Simulation summary

Task: estimate the DFT (r2SCAN) result for Ce2Tc2Ge2C (space group C2/m).
Answer: quadrupole coupling size (Ge) 51.3 MHz, highest NQR line (Ge) 8.46 MHz, field gradient Vzz (C) -3.16 ×10²¹ V/m² and field gradient's asymmetry (C) 0.39

Task: estimate the DFT (r2SCAN) result for tetragonal Ca₂Sc₂CBi₂ (space group I4/mmm).
Answer: reflectance (450 nm) 39 %, reflectance (550 nm) 42 %, reflectance (633 nm) 37 % and reflectance (650 nm) 37 %

Task: estimate the DFT (r2SCAN) result for orthorhombic CaMg₂Zn₁₀ (space group Fmmm).
Answer: states at the Fermi level 0.29 per eV per atom

Q: What does DFT (r2SCAN) give for orthorhombic YCuGa₄ (space group Cmcm)?
A: The elastic constant (C44) is 16.2 GPa, the elastic constant (C55) is 48.8 GPa and the elastic constant (C66) is 30.4 GPa.

Task: estimate the r2SCAN+U result for triclinic MgCr₃(SO₄)₃(SeO₄)₃ (space group P1).
Answer: electrons per atom (filled shells, Cr 3d) 4.0, band centre from the valence band top (filled shells, Cr 3d) -2.58 eV, electrons per atom (filled shells, Se 4p) 1.4, band centre from the valence band top (filled shells, Se 4p) -6.10 eV, electrons per atom (filled shells, S 3p) 1.2 and band centre from the valence band top (filled shells, S 3p) -6.73 eV

Task: estimate the r2SCAN+rVV10 result for triclinic C₂H₁₈N₈O₈P₂ (space group P1̄).
Answer: nearest neighbours (H–N) 1.01 Å, nearest neighbours (H–O) 1.03 Å, nearest neighbours (C–N) 1.32 Å and nearest neighbours (P–O) 1.51 Å

Task: estimate the r2SCAN shifted to the HSE06 gap result for monoclinic Na₂PbOsO₆ (space group C2/m).
Answer: refractive index at 589 nm (at 54° from c) 1.82, refractive index at 589 nm (along b) 2.21 and refractive index at 589 nm (at 21° from a) 2.33

Q: What does r2SCAN+rVV10 give for orthorhombic WO(P₂O₇) (space group Pnma)?
A: The mean Bader basin volume (W) is 8.9 Å³, the mean Bader basin volume (P) is 2.8 Å³ and the mean Bader basin volume (O) is 15.2 Å³.

Task: estimate the r2SCAN+U result for KPu2Cl6 (space group P-31m).
Answer: field gradient Vzz (K) 0.25 ×10²¹ V/m², field gradient's asymmetry (K) 0.05, quadrupole coupling size (K) 0.366 MHz, highest NQR line (K) 0.183 MHz, field gradient Vzz (Cl) -3.57 ×10²¹ V/m² and field gradient's asymmetry (Cl) 0.20

Q: What does r2SCAN+U shifted to the HSE06 gap give for orthorhombic AgCoF₄ (space group Cmmm)?
A: The computed onset above band gap is 0.11 eV, the onset of direct absorption at 10 per μm is 2.32 eV, the direct absorption at 589 nm is 0.00 per μm and the efficiency of an ideal solar cell 0.5 μm thick by direct absorption is 16.7 %.

Q: What does r2SCAN+U give for trigonal NaCeNiF₆ (space group P3̄1c)?
A: The energy above hull is 123 meV/atom and the density is 4.36 g/cm³.

Q: What does r2SCAN+rVV10 give for monoclinic Cs₂Ce₂PaS₆ (space group C2/m)?
A: The field gradient Vzz (Cs) is -11.4 ×10²¹ V/m², the field gradient's asymmetry (Cs) is 0.11, the quadrupole coupling size (Cs) is 0.947 MHz and the highest NQR line (Cs) is 0.203 MHz.